First-principles data

Crystal	Space group	Case	Method	Result
Ag2CaZn2	I4/mmm	neutral zinc vacancy (V_Zn), calculated in a cell of 25 atoms	DFT-LDA	density of states N(E) averaged over approximately E_F ± 0.4 eV 0.454 states/eV per atom
AsS2Sb2	C2/m	-	optB88-vdW	theoretical HOMO-LUMO gap 0.165 eV
S3SeSnZr	Cm	two-dimensional crystal, 1 monolayer	rev-vdW-DF2	density of states N(E) averaged over approximately E_F ± 0.2 eV 0.177 states/eV per atom
strontium monofluorophosphate	P21/c	-	GW (G0W0@r²SCAN)	theoretical max. energy gap near E_F 8.649 eV; theoretical HOMO-LUMO gap 8.649 eV
Y6AsSe5	C2/m	neutral O interstitial, 36-atom cell	r2SCAN meta-GGA	maximum host-atom displacement Δr_max 0.346 Å
CaLa2Pd	Pnma	(001) surface, 9.6 Å film	GGA-PBEsol	specific surface energy 0.86 J/m2
(110) FeGaHfIr surface	F-43m	6.5 Å thick film	PBEsol+DMFT	largest paramagnetic-state d-shell local moment at long times 1.931 μ_B; maximum short-time (τ = 0) d-shell moment 2.389 μ_B; effective mass enhancement 2.952
HfMo2N4Nb	P3m1	neutral niobium-on-hafnium antisite (Nb_Hf), 32-atom supercell, elemental reference states	GGA-PBEsol	E_f 0.77 eV
Be2AsN3	Cmc21	-	GGA-PBEsol	B_0 198 GPa
La2Co3PtAs4	P-4m2	neutral Co-on-As antisite (site 2 of 3), 30-atom cell, from the pure elements	PET-OMat-S (machine-learned potential)	E_f 1.59 eV
PdRhRu12	P2/m	-	SG4	formation energy per atom 0.11 eV/atom
O4VW	I41md	-	r2SCAN meta-GGA	volume per atom 10.4 Å3/atom
Al4Au2Sc3	C2/m	-	HSE06 hybrid DFT	theoretical energy gap 0.00 eV
Co2P2Zr	P-3m1	-	SevenNet-l3i5 (machine-learned potential)	formation energy per atom -0.98 eV/atom
Ge6Sn	R-3m	neutral germanium vacancy (V_Ge) (site 1 of 6), calculated in a cell of 42 atoms	r2SCAN meta-GGA	avg. 1NN radial relaxation around the defect (+ outward, − inward) -0.409 Å; maximum host-atom displacement Δr_max 0.453 Å
(110) Ir5Nb4V surface	P4/mmm	4.0 Å thick film	r2SCAN meta-GGA	specific surface energy 2.83 J/m2